Calculated properties

Compound, Case, Functional, Remark, "O 1s binding energy shift without final-state effects, relative to the O average in the defect-free film [eV]", Initial-state ΔBE(O 1s) vs. the same atom without the defect [eV]
amorphous InGaZnO4 (cooled at 270 K/ps), "O atom (bonded to 2 In and 1 Zn; to 2 In and 2 Zn without the defect; 3.18 Å from the defect) at an O vacancy (charge +2; the missing O was bonded to 2 In and 1 Zn; nearest metals Zn at 2.0 Å, In at 2.0 Å, In at 2.6 Å, Ga at 3.1 Å and Ga at 3.2 Å)", r2SCAN meta-GGA, "not checked against measurements; a learned potential made the glass; without the cell's charged background, about 0.2 eV higher per unit of positive charge; with the core hole its sign may differ", -0.53, -0.27